Simulation summary

According to r²SCAN, the Σ11 (113) symmetric tilt grain boundary about the [1$\bar{1}$0] axis in fluorite CoSi$_{2}$, with Ag substituting for Co (solute concentration per unit boundary area: 1.07 nm⁻²) has a minimum Ag-Si internuclear distance of 2.48 angstrom, a minimum Ag-Co internuclear distance of 2.71 angstrom and an expansion normal to the boundary relative to the clean boundary of 0.10 angstrom.
At the DD-RSH-CAM level, the point defect K$_{Ga}$ in wurtzite GaN shows a closest potassium–nitrogen distance, charge state +1 of 2.33 angstrom, an off-centre displacement of the K atom at charge +1 of 0.18 angstrom, a closest potassium–nitrogen distance, charge state 0 of 2.31 angstrom, an off-centre displacement of the K atom at charge 0 of 0.19 angstrom, a closest potassium–nitrogen distance, charge state -1 of 2.29 angstrom and an off-centre displacement of the K atom at charge -1 of 0.16 angstrom.
At the rev-vdW-DF2//r2SCAN+rVV10 level, the reaction O-H* + O-Si(SiCl3)Cl2* → (O)2Si(SiCl3)Cl* + HCl (later ligand exchange; following O-H* + Si2Cl6 → O-Si(SiCl3)Cl2* + HCl; the grafted Si is bonded to one O of the surface; SiCl3 = trichlorosilyl) on amorphous InGaZnO4 with 6.9 OH per nm² (1.16 nm² cell) (remark: r2SCAN+rVV10 missed its lab check on barriers; may be largely strain; one patch of a glass that a learned potential made) shows an E$_{a}$ of 0.38 eV, an E$_{a}$,rev (from adsorbed products) of 0.57 eV and an overall barrier height, largest energy difference between any state and a later, higher one, counting desorption of 0.45 eV.
According to RPBE//rev-vdW-DF2, the reaction HI* → H* + I* on Ru(0001) precovered with 5.9 I per nm² (1.02 nm² cell) (remark: the saddle is mainly another motion than the bond's breaking; the reactant is unbound in this method, so this means little) has a reaction barrier measured from the adsorbed reactant of 0.22 eV.
At the HSE06 on r2SCAN geometries level, an In atom (bonded to 5 O; 3.67 Å from the defect) at interstitial H (charge -1; as H on metal; nearest metals In at 1.9 Å, In at 2.0 Å, In at 2.2 Å, In at 3.2 Å and Zn at 3.3 Å) in amorphous In-Zn oxide (In:Zn = 5:1) (remark: such values missed their lab check, which had only other elements; a learned potential made the glass; usually not the lowest form at this charge) shows a ¹¹⁵In quadrupolar coupling constant C_Q of -314 MHz.
According to B2GP-PLYP-D3(BJ)//ωB97X-D3(BJ), the gas-phase dissociation V(vinyl)Cl3 → VCl3 + C2H3 (remark: not checked against measurements) has a D_0 of 2.36 eV.
At the scalar-relativistic Hartree-Fock level, the isolated neutral O–Xe diatomic system (lowest-energy spin-unrestricted solution found) (remark: unlike r2SCAN's) shows an excess of α over β electrons at an interatomic distance of 2 Å of 2.
At the r²SCAN level, monoclinic (P21/c) ZrO2 with Sc on 6.25% of the cation sites and compensating vacancies on 1.56% of the O sites (clamped to the polar phase's (111) plane at +2% biaxial strain, in its own lowest orientation, one quasi-random Zr30Sc2O63 cell) (remark: not checked against measurements) shows a tr(ε^S)/3 (static, relative) of 21.3, a static permittivity normal to the film at fixed strain, with its long axis at about 55° to the film's normal, its twofold axis at about 55° to the film's normal and the normal within its obtuse angle of 22.0, an average high-frequency dielectric constant ε$_{∞}$ of 4.95, a smallest principal component of the clamped static dielectric tensor of 18.1, an intermediate principal value of the clamped static dielectric tensor of 22.6 and a largest principal static ε$_{r}$ at constant strain of 23.1.